Simulation summary

1. solid Ga(C3H9OP)Cl3 (C3H9OP has SMILES CP(C)(C)=O), molecular crystal, space group Cc, 2 formula units per primitive cell: r2SCAN+rVV10//rev-vdW-DF2 (remark: the same calculation in rev-vdW-DF2 missed its lab check on differences between like compounds) E_sub (no ZPE or thermal corrections) 124.5 kJ mol⁻¹, enthalpy of sublimation at 298 K 120.5 kJ mol⁻¹
2. adatom of S on the Se face of free-standing Janus 2H-WSSe monolayer: rev-vdW-DF2 (remark: the same atoms are lower as another defect; not checked against measurements) binding energy of the free neutral atom to the sheet (positive if bound) 1.71 eV
3. amorphous hydrogenated silicon with 10 at.% hydrogen content (simulated as H12Si108), reaction Si-H + H2O → Si-OH + H2 of one molecule with one Si-H bond, at one 1.5 Å bond picked as typical, with the attacked Si bonded to 2 H and 2 Si, and the leaving H to 1 Si: rev-vdW-DF2 on r2SCAN+rVV10 geometries (remark: the same calculation in r2SCAN+rVV10 missed its lab check on reaction energies; a learned potential made the glass; some cells of the glass have a lower form) net reaction energy (zero at infinitely separated molecule and glass, byproduct evolved as free gas, exothermic negative) -0.61 eV
4. gaseous OsF4⁺, quartet, cation of: osmium tetrafluoride: B2GP-PLYP-D3(BJ)//ωB97X-D3(BJ) (remark: a ground state's spin is unsure) electronic energy difference E(doublet) − E(quartet) 0.06 eV
5. formation of cyclo[C(CH2CH3)(SiCl2)CHCHCHCH]* and Cl* from cyclo[C(CH2CH3)(SiCl3)CHCHCHCH]* on the NiSi(111) facet with Ni/Si termination: optB88-vdW//rev-vdW-DF2 (remark: the same calculation in rev-vdW-DF2 missed its lab check) E_a from the adsorbed reactant 1.22 eV, TS energy vs. gas-phase reactant -0.53 eV
6. cubic BAs (F-43m), Mg on B's site: DFT-r2SCAN d_min(Mg–As), q = -1 2.29 Å, Mg displacement from the ideal lattice site, charge state -1 0.01 Å
7. AlCl2 adsorbed on Ir(111): optB88-vdW//rev-vdW-DF2 (remark: the same calculation in rev-vdW-DF2 missed its lab check) formation energy w.r.t. Al(s) + HCl(g) + H2(g) -4.36 eV
8. SiOCH model surface of methylated a-SiO2 (2.8 Si-CH3/nm², 1.4 OH/nm²), reaction C2H3O2* + H2 → AcOH + H* at a full inhibitor layer of acetic acid (bound by AcOH + OH* → C2H3O2* + H2O; 0.7 per nm²), 1.45 nm² cell: ωB97M-V//r2SCAN+rVV10 (remark: r2SCAN+rVV10 missed its lab check on layers' densities and losses; one patch of a glass that a learned potential made; the slab may have a lower form) activation barrier from the adsorbed state 1.68 eV, apparent activation energy relative to the separated reactants 1.59 eV, ΔE, separated reactants → adsorbed products 0.56 eV, reaction energy from the separated reactants to the separated products 1.06 eV, energy cost of desorbing the volatile by-product 0.49 eV
9. AlHCl(a) → AlCl(a) + H(a) on the Mo(110) facet: rev-vdW-DF2 transition-state Al–H bond length for the bond being broken 2.20 Å, magnitude of the TS imaginary frequency with the slab atoms held fixed 455 1/cm, net Bader charge on the adsorbate in the activated complex 0.00 e, ΔZPE‡ (forward) -0.06 eV
10. aqueous conversion of [Cu(C6H4NO2)(H2O)4]⁺ (octahedral, doublet, ligand bound by 1 carboxyl O and 1 ring N) to [Cu(C6H4NO2)(H2O)2]⁺ (square planar, doublet, ligand bound by 1 carboxyl O and 1 ring N), balanced by liquid water; ligand, in any protonation state: picolinate: LC-ωPBE-D3(BJ)/SMD//B3LYP-D4 with no outer waters (remark: not checked against measurements) ΔG°(25 °C) 2.8 kJ mol⁻¹
11. a single Rh adatom at a B step (with a triangular microfacet), with Zn in every second site of its edge, of Rh(111): DFT-PBEsol (remark: the adatom is metastable, as it's lower once it enters or rearranges the surface; the added element's arrangement is assumed) adsorption energy difference between the foot of the step and the terrace (step minus terrace, negative if the step is favored) -0.934 eV
12. Ru(EtCp)2 adsorbed on β-Si3N4(0001) with 6.0 F and 6.0 NH per nm², coverage 0.67 per nm², intact: r2SCAN+rVV10 adsorbate charge state from Bader charge analysis (net charge, electron gain negative) 0.04 e, shift in the local vacuum level above the surface upon adsorption -0.07 eV
13. clean W(110) surface, ZrCl4 adsorbed, 1.13 nm² cell: r2SCAN+rVV10 (remark: the adsorbed molecule has a nearly broken bond) adsorption energy for molecular (undissociated) adsorption, negative if favourable -3.44 eV
14. gas-phase reaction e + Mn(OH)(CO)3 → CO⁺ + Mn(OH)(CO)2 + 2e: B2GP-PLYP-D3(BJ)//ωB97X-D3(BJ) (remark: not checked against measurements; a ground state's spin is unsure; spin-contaminated) thermodynamic threshold (T = 0 K) 16.37 eV
15. amorphous oxide of Ga and Zn in the atomic ratio 1:2, O atom (bonded to 2 Ga and 1 Zn; 3.09 Å from the defect) at an O vacancy holding one H (charge -1; as H on metal; the missing O was bonded to 2 Ga and 1 Zn; nearest metals Zn at 1.6 Å, Ga at 1.8 Å, Zn at 3.0 Å, Ga at 3.2 Å and Zn at 3.3 Å): HSE06 on r2SCAN geometries (remark: such values missed their lab check; a learned potential made the glass; metals trap two of the electrons, and in HSE06 such forms are almost never as stable as charge +1) ¹⁷O QCC (C_Q) 4.51 MHz
16. an O vacancy near the interface of amorphous Al2O3 on amorphous InGaZn4O7, 3.0 Å into the amorphous Al2O3 from interface 1, at a site bonded to 3 Al: DFT-r2SCAN (remark: one site in one model; one charge is only metastable; includes a wider rearrangement of the stack; not converged with the cell's size; the same calculation in HSE06 missed its lab check) defect level (+1/0) above E_V of a-InGaZn4O7 1.77 eV
17. cyclo[CH2CH2CH2CH2CH2CH2]* → cyclo[CH2CH2CH2CH2CH2CH]* + H* on Cu(111): optB88-vdW//rev-vdW-DF2 (remark: not checked against measurements) reaction energy with each species adsorbed separately 1.03 eV
18. gas-phase dissociative electron attachment e⁻ + SnMe3Br → SnMe2Br + CH3⁻: B2GP-PLYP-D3(BJ)//ωB97X-D3(BJ) (remark: not checked against measurements) thermodynamic threshold (T = 0 K) 2.90 eV
19. aqueous conversion of [Al(HO2)3(H2O)3] (octahedral, singlet, ligand bound by 3 O, protonated at O ×3) to [Al(HO2)3(H2O)2] (trigonal bipyramidal, singlet, ligand bound by 3 O, protonated at O ×3), balanced by liquid water; ligand, in any protonation state: peroxide: LC-ωPBE-D3(BJ)/SMD//B3LYP-D4 with no outer waters (remark: not checked against measurements) ΔG°(25 °C) -9.8 kJ mol⁻¹
20. a-InGaZnO4 with 6.9 OH/nm², reaction O-H* + O-Zr(NMe2)3* → (O)2Zr(NMe2)2* + HNMe2 (later ligand exchange; following O-H* + Zr(NMe2)4 → O-Zr(NMe2)3* + HNMe2; the grafted Zr is bonded to one O and one OH of the surface), 1.16 nm² cell: rev-vdW-DF2//r2SCAN+rVV10 (remark: r2SCAN+rVV10 missed its lab check on barriers; a lower path may exist; may be largely strain; one patch of a glass that a learned potential made; other bonds change too; the saddle may be that of another motion) energy barrier of the reverse surface reaction, from adsorbed products 0.72 eV, overall reaction barrier, maximum energy rise from any state to a subsequent state, including product desorption 0.77 eV
21. model native oxide of Mo: a-MoO3, 4.1 OH nm⁻², reaction O-H* + MoOF4 → O-MoOF3* + HF, 1.46 nm² cell, gas at 10 Pa: transition-state theory on ωB97M-V//r2SCAN+rVV10 (remark: r2SCAN+rVV10 missed its lab check on sticking probabilities; a lower path may exist; from a constrained structure, not a true saddle; one patch of a glass that a learned potential made; other bonds change too; the product isn't quite the equation's; with estimated vibrations) log10 of the net turnover frequency in s⁻¹ at 150 °C, neglecting competing reactions -1.8, log10 of the net turnover frequency in s⁻¹ at 250 °C, neglecting competing reactions -0.8, log10 of the net turnover frequency in s⁻¹ at 350 °C, neglecting competing reactions -0.3, log10 of the net turnover frequency in s⁻¹ at 450 °C, neglecting competing reactions 0.1
22. wurtzite Al0.67Sc0.33N doped with 12.5% In on the cation sites, stress-free, one quasi-random Al26Sc16In6N48 cell, single domain: DFT-r2SCAN (remark: the same calculation in r2SCAN+rVV10 missed its lab check) piezoelectric charge coefficient (d33) 19.1 pm/V, piezoelectric charge coefficient (d31) -7.1 pm/V, piezoelectric charge coefficient (d15) -2.8 pm/V, clamped-film piezoelectric coefficient d33,f along c 10.64 pm/V
23. baddeleyite (zirconium oxide), chromium-for-zirconium substitution, net spin 3 μB at charge -1 and 4 μB at charge -2: DFT-HSE06 (remark: one vibration describes it poorly; the host also self-traps holes; such values missed their lab check) emission FWHM at 0 K for hole capture in charge state -2 0.45 eV
24. diamond cubic elemental silicon, complex of a substitutional gold impurity and an interstitial oxygen atom, charge -1, atom: Si with 1 O at 1.62 Å, 2 Si at 2.33 Å and 1 Au at 2.39 Å, 1.6 Å from the defect: r2SCAN ΔSCF (remark: such values missed their lab check; one k-point can split like atoms by about 0.3 eV; the frozen core may make Si's shifts 10 to 20% too large) Si 2p BE shift vs. pristine crystal 0.52 eV, initial-state contribution to the Si 2p core-level shift relative to the perfect crystal 0.48 eV, final-state contribution to the Si 2p core-level shift relative to the perfect crystal 0.04 eV